{"formula": "orthorhombic NaBF4", "xc": "HSE06@PBE", "calculated bandgap [eV]": 10.58}
{"formula": "Nb2MnIn", "sg": "P4/mmm", "case": "-1.5% biaxial strain in the (001) plane, other dimensions held", "xc": "revTPSS", "calculated bandgap [eV]": 0.00}
{"formula": "potassium scandium selenide (KScSe2)", "sg": "P3m1", "xc": "PET-OMAD-S+D3(BJ) (machine-learned potential)", "remark": "doubtful: the cell is unstable against strain in DFT", "C11 [GPa]": 67.20, "C12 [GPa]": 25.85, "C13 [GPa]": 25.40, "C33 [GPa]": 102.8, "C44 [GPa]": -32.19}
{"formula": "Hf6NO", "sg": "R-3", "xc": "SevenNet-0 (machine-learned potential)", "remark": "without LO-TO splitting", "maximum zone-center phonon frequency (no LO-TO splitting) [1/cm]": 448}
{"formula": "intermetallic CrPd3", "sg": "I4/mmm", "case": "(001) biaxial strain, ε = -0.8%", "xc": "rMS-RPBEl", "volume per atom [Å³/atom]": 14.6}
{"formula": "ordered H3In0.5Ga0.5NF3", "sg": "Cm", "case": "(001) biaxial strain, ε = -1%", "xc": "DFT (LDA)", "CBM effective mass [mₑ]": 0.56}
{"formula": "lead gallium oxide (Pb2Ga2O5)", "sg": "Immm", "xc": "evGW0@PBEsol", "calculated min. direct gap [eV]": 3.700}
{"formula": "C12H10N2Te2", "sg": "P1", "case": "1.5 GPa", "xc": "HISS", "calculated bandgap [eV]": 2.56}
{"formula": "HgZnSe2", "sg": "Cm", "case": "Pm order with 50% unlike pairs", "xc": "Stillinger-Weber (force field)", "volume per atom [Å³/atom]": 25.3}
{"formula": "ordered GeS0.25Se0.25Te0.5", "sg": "C2/m", "xc": "DFT (r2SCAN)", "volume per atom [Å³/atom]": 23.6}
{"formula": "Fe6CoNi5", "sg": "P2/m", "xc": "EAM (force field)", "lowest q = 0 optical phonon frequency ν_opt (minus sign if imaginary) [1/cm]": 82.70}
{"formula": "intermetallic TaCu3Al2", "sg": "P63/mmc", "xc": "DFT (r2SCAN)", "calculated bandgap [eV]": 0.00}